First-principles data

[r2SCAN] Rh4CrMg3 (P4/mmm): ⟨q_Bader⟩(Mg) = 1.59 e, ⟨q_Bader⟩(Cr) = 0.90 e, ⟨q_Bader⟩(Rh) = -1.41 e
[r2SCAN] CuSrSF (P4/nmm): ⟨q_Bader⟩(Sr) = 1.62 e, ⟨q_Bader⟩(Cu) = 0.42 e, ⟨q_Bader⟩(S) = -1.18 e, ⟨q_Bader⟩(F) = -0.86 e